Compound & Space group & Method & Result \\
\hline
MgMoF6 & P-31c & r2SCAN+U & nearest neighbours (Mo–F) 1.97 Å; nearest neighbours (Mg–F) 1.99 Å \\
CaCu$_4$Al & Cmmm, no. 65 & r2SCAN meta-GGA & nearest neighbours (Cu–Al) 2.50 Å; nearest neighbours (Cu–Cu) 2.52 Å; nearest neighbours (Ca–Cu) 2.94 Å \\
FeRhIrZn & F$\bar{4}$3m, no. 216 & r2SCAN meta-GGA & nearest neighbours (Fe–Ir) 2.59 Å; nearest neighbours (Fe–Rh) 2.59 Å; nearest neighbours (Rh–Zn) 2.59 Å \\
YSc2Ga9 & P4/mmm & r2SCAN meta-GGA & nearest neighbours (Ga–Ga) 2.87 Å; nearest neighbours (Sc–Ga) 2.88 Å; nearest neighbours (Y–Ga) 2.92 Å \\